Computed values

[r²SCAN] Os3Pd4Re5(0001) surface (#156): surface energy = 1.41 J m-2
[r²SCAN] Li5LuNd4S8Se2(-3 1 1) surface (#2): surface energy = 0.48 J m-2
[r²SCAN] alpha-quartz BeF2 (P3121), (01-12) surface: surface energy = 0.84 J m-2
[r²SCAN] BIr(10-11) surface (#194), another cut: surface energy = 2.12 J m-2